Calculated properties

Task: estimate the SevenNet-0 (machine-learned potential) result for Mo₂TaTi (Imm2) (+2% (100) biaxial strain).
Answer: cell volume per atom 16.7 Å³/atom